{"formula": "GaNSbY4", "sg": "Cmcm", "xc": "r2SCAN", "magnetic moment [Bohr magnetons per atom]": 0.09}
{"formula": "Cl9Cs3Nb2", "sg": "P63/mmc", "xc": "r2SCAN+rVV10", "magnetic moment [Bohr magnetons per atom]": 0.00}
{"formula": "Cr4VW3", "sg": "P4/mmm", "xc": "r2SCAN", "magnetic moment [Bohr magnetons per atom]": 0.12}
{"formula": "B2Hf2V", "sg": "P4/mbm", "xc": "r2SCAN", "magnetic moment [Bohr magnetons per atom]": 0.00}
{"formula": "La3Ni", "sg": "Cmcm", "xc": "r2SCAN", "magnetic moment [Bohr magnetons per atom]": 0.02}
{"formula": "GeTe4Tl2U", "sg": "P2/m", "xc": "r2SCAN+rVV10", "magnetic moment [Bohr magnetons per atom]": 0.00}
{"formula": "La3Mg2O9Ru", "sg": "P21/c", "xc": "r2SCAN", "magnetic moment [Bohr magnetons per atom]": 0.00}
{"formula": "Br8Co2CsPu", "sg": "R-3", "xc": "r2SCAN+U", "magnetic moment [Bohr magnetons per atom]": 0.08}